Formula, Space group, Method, Result
Ba2La4CuPtO10, "Cmmm, #65", r2SCAN+U, field gradient Vzz (Ba) -5.47 ×10²¹ V/m²; field gradient's asymmetry (Ba) 0.61; quadrupole coupling size (Ba) 31.2 MHz; highest NQR line (Ba) 16.6 MHz; field gradient Vzz (Cu) -1.81 ×10²¹ V/m²; field gradient's asymmetry (Cu) 0.62
CsZnUS3, Cmcm, r2SCAN+rVV10, field gradient Vzz (Cs) 4.95 ×10²¹ V/m²; field gradient's asymmetry (Cs) 0.67; quadrupole coupling size (Cs) 0.411 MHz; highest NQR line (Cs) 0.084 MHz; field gradient Vzz (Zn) -5.09 ×10²¹ V/m²; field gradient's asymmetry (Zn) 0.01
AgMn(SO4)2, C2/m, r2SCAN+U, field gradient Vzz (Ag) -4.94 ×10²¹ V/m²; field gradient's asymmetry (Ag) 0.49; field gradient Vzz (Mn) 5.61 ×10²¹ V/m²; field gradient's asymmetry (Mn) 0.05; quadrupole coupling size (Mn) 44.7 MHz; highest NQR line (Mn) 13.4 MHz
BaNi4P2, "R-3m, #166", r2SCAN meta-GGA, field gradient Vzz (Ba) -15.9 ×10²¹ V/m²; field gradient's asymmetry (Ba) 0.00; quadrupole coupling size (Ba) 90.6 MHz; highest NQR line (Ba) 45.3 MHz; field gradient Vzz (P) -2.40 ×10²¹ V/m²; field gradient's asymmetry (P) 0.00
Sr2Cu3ZnSn4, "P-4m2, #115", r2SCAN meta-GGA, field gradient Vzz (Sr) 2.54 ×10²¹ V/m²; field gradient's asymmetry (Sr) 0.38; quadrupole coupling size (Sr) 18.7 MHz; highest NQR line (Sr) 3.08 MHz; field gradient Vzz (Zn) -1.88 ×10²¹ V/m²; field gradient's asymmetry (Zn) 0.00
Sc2ZrNbN4, "P2/m, #10", r2SCAN meta-GGA, field gradient Vzz (Zr) -1.40 ×10²¹ V/m²; field gradient's asymmetry (Zr) 0.55; quadrupole coupling size (Zr) 5.98 MHz; highest NQR line (Zr) 1.70 MHz; field gradient Vzz (Nb) -1.64 ×10²¹ V/m²; field gradient's asymmetry (Nb) 0.97
Ca2AlNbO6, P21/c, r2SCAN meta-GGA, field gradient Vzz (Ca) -2.02 ×10²¹ V/m²; field gradient's asymmetry (Ca) 0.59; quadrupole coupling size (Ca) 1.99 MHz; highest NQR line (Ca) 0.411 MHz; field gradient Vzz (Al) -0.152 ×10²¹ V/m²; field gradient's asymmetry (Al) 0.65
Hf3ZrAl8, R3m, r2SCAN meta-GGA, field gradient Vzz (Zr) 0.28 ×10²¹ V/m²; field gradient's asymmetry (Zr) 0.00; quadrupole coupling size (Zr) 1.21 MHz; highest NQR line (Zr) 0.363 MHz
Ba2ZnGeO, "P2_1/m, #11", r2SCAN+rVV10, field gradient Vzz (Zn) 12.7 ×10²¹ V/m²; field gradient's asymmetry (Zn) 0.30; quadrupole coupling size (Zn) 37.4 MHz; highest NQR line (Zn) 11.0 MHz; field gradient Vzz (Ge) -2.74 ×10²¹ V/m²; field gradient's asymmetry (Ge) 0.93
Mn2Pd2Pt, Immm, r2SCAN meta-GGA, field gradient Vzz (Mn) -1.82 ×10²¹ V/m²; field gradient's asymmetry (Mn) 0.62; quadrupole coupling size (Mn) 14.6 MHz; highest NQR line (Mn) 4.10 MHz; field gradient Vzz (Pd) 2.29 ×10²¹ V/m²; field gradient's asymmetry (Pd) 0.31
VSb3(PO4)6, R3, r2SCAN+U, field gradient Vzz (V) 8.30 ×10²¹ V/m²; field gradient's asymmetry (V) 0.00; quadrupole coupling size (V) 10.4 MHz; highest NQR line (V) 2.24 MHz
Li2CoCr2O6, "C2/m, #12", r2SCAN+U, field gradient Vzz (Li) 0.05 ×10²¹ V/m²; field gradient's asymmetry (Li) 0.96; quadrupole coupling size (Li) 0.045 MHz; highest NQR line (Li) 0.026 MHz; field gradient Vzz (Co) -1.59 ×10²¹ V/m²; field gradient's asymmetry (Co) 0.70
Ba3Zn2Bi4, "C2/m, #12", r2SCAN+rVV10, field gradient Vzz (Zn) -0.72 ×10²¹ V/m²; field gradient's asymmetry (Zn) 0.35; quadrupole coupling size (Zn) 2.11 MHz; highest NQR line (Zn) 0.619 MHz
K4CaSi3O9, "Ama2, #40", r2SCAN meta-GGA, field gradient Vzz (Ca) -1.69 ×10²¹ V/m²; field gradient's asymmetry (Ca) 0.68; quadrupole coupling size (Ca) 1.67 MHz; highest NQR line (Ca) 0.340 MHz
CaAg(CO3)2, C2/c, r2SCAN meta-GGA, field gradient Vzz (Ag) 8.48 ×10²¹ V/m²; field gradient's asymmetry (Ag) 0.13; field gradient Vzz (Ca) -1.93 ×10²¹ V/m²; field gradient's asymmetry (Ca) 0.32; quadrupole coupling size (Ca) 1.90 MHz; highest NQR line (Ca) 0.403 MHz
C12H12BBrCdN8, "P4/n, #85", r2SCAN+rVV10, field gradient Vzz (Br) 17.2 ×10²¹ V/m²; field gradient's asymmetry (Br) 0.00; quadrupole coupling size (Br) 128 MHz; highest NQR line (Br) 64.1 MHz